Computed values

HCl(ads) → Cl(ads) + H(ads) on Mo(110) with 5.3 Cl atoms per nm² preadsorbed (supercell area of 1.12 nm²) was studied in rev-vdW-DF2 (remark: this method missed its lab check on clean surfaces' barriers; the layer rearranges into a higher form than its reference, and a lower one may exist; the saddle is mainly another motion than the bond's breaking), where its transition-state energy relative to the separately adsorbed products equals 2.09 eV. Within r2SCAN+rVV10//rev-vdW-DF2, the dissociation of adsorbed NH3 into adsorbed NH2 and H on NH-precovered Ru(0001) (5.9 NH per nm²) (supercell area of 1.02 nm²) (remark: the same calculation in rev-vdW-DF2 missed its lab check on clean surfaces' barriers; the layer rearranges into a lower form than its reference) is found to have a transition-state energy relative to the separately adsorbed products of 1.40 eV. the reaction Al(Me-amd)* → Al* + Me-amd* on Al-terminated θ-CuAl2(001) precovered with 8.2 N per nm² (1.46 nm² cell, Me-amd: N,N'-dimethylacetamidinate) was studied in r2SCAN+rVV10//rev-vdW-DF2 (remark: the same calculation in rev-vdW-DF2 missed its lab check on clean surfaces' barriers; the surface itself rearranges; the layer rearranges into a higher form than its reference, and a lower one may exist; an adsorbed atom has sunk below the surface; the saddle has no imaginary mode on a rigid slab; the search may have missed a lower arrangement of the layer; may include a further rebuilding of the surface; the barrier may be too low, as DFT didn't follow the whole path; DFT didn't follow the whole path), where its transition-state energy relative to the separately adsorbed products equals 1.58 eV. H-precovered Rh(211) (15.0 × 10¹⁴ H cm⁻²): H2* → 2 H* (supercell area of 1.07 nm²) was studied in RPBE//rev-vdW-DF2 (remark: getting through the layer probably has a higher barrier), where its transition-state energy relative to the separately adsorbed products equals 0.56 eV and its TS energy vs. gas-phase reactant equals 0.18 eV. Within rev-vdW-DF2, the reaction CH2* → CH* + H* on Ir(111) precovered with 3.9 C per nm² (1.03 nm² cell) (remark: this method missed its lab check on clean surfaces' barriers; the layer rearranges into a lower form than its reference; the search may have missed a lower arrangement of the layer) is found to have a transition-state energy relative to the separately adsorbed products of 0.49 eV. Cl transfer to the surface (SiH2Cl2* → SiH2Cl* + Cl*) on the Si-terminated C54-TiSi2(111) slab with a preadsorbed Si adlayer of 8.8 atoms nm⁻² (supercell area of 1.36 nm²) was studied in RPBE//rev-vdW-DF2, where its transition-state energy relative to the separately adsorbed products equals 1.37 eV and its TS energy vs. gas-phase reactant equals 1.20 eV. AlH(CH3)2(ads) → AlH(CH3)(ads) + CH3(ads) on NiAl(110) (Al/Ni termination, Al precoverage 12.8 nm⁻²) (supercell area of 0.94 nm²) was studied in r2SCAN+rVV10//rev-vdW-DF2 (remark: the same calculation in rev-vdW-DF2 missed its lab check on clean surfaces' barriers; an adsorbed state may be short-lived; the surface itself rearranges), where its transition-state energy relative to the separately adsorbed products equals 0.31 eV.